Computed values

VNiGa [P6₃/mmc, no. 194], (112̄0) face, 8.2 Å thick film by HSE03 => work function 5.02 eV
CaPtAl [Pnma], (100) surface, 10.6 Å film by r2SCAN+D3(BJ)-ATM+SOC => work function 4.08 eV